Computed values

Calculations on a neutral Sn monovacancy (V_Sn) (site 2 of 3) in Sr2MgGa3Sn4 (C222) (30 atoms per supercell, pure elements as reference) with HSE06 (remark: doubtful: it includes the strain energy of another functional's geometry) yield a defect formation enthalpy ΔHf of 0.16 eV.

With LDA, we obtain for the (100) surface of La6AgGa (I4/mmm) (13.3 Å film) (remark: doubtful: it includes the strain energy of another functional's geometry) a γ_surf of 0.84 J/m².

With PBEsol, we obtain for Ta4FeP (P4/mcc) a density of states N(E) averaged over approximately EF ± 0.4 eV of 0.847 states/eV per atom.

Calculations on a substitutional Li impurity at the Ga site (Li_Ga) (site 3 of 3) in Y4ZnGa3 (Pmm2) (1 of 12 replaced) with r²SCAN+SOC yield a density of states N(E) averaged over approximately EF ± 0.4 eV of 0.880 states/eV per atom.

Calculations on the Rb2NaRhCl6 (10-10) surface (P-3m1) (slab thickness = 12.0 Å) with PBEsol+DMFT yield a largest persistent d-electron local moment in the paramagnet of 0.036 μB and a largest instantaneous d-shell magnetic moment of 1.083 μB.

With vdW-DF3-opt1, we obtain for BaTaNO2 (Imma) a harmonic mean of the directional hole effective masses of 0.268 m₀.

Calculations on the UNi2As2 (100) surface (P4/nmm) (slab thickness = 8.3 Å) with BEEF-vdW yield a total magnetic moment per atom of 0.46 μB per atom.

Calculations on LaNb26C27 (Fm-3m) with r2SCAN yield a density of states N(E) averaged over approximately EF ± 0.4 eV of 0.355 states/eV per atom.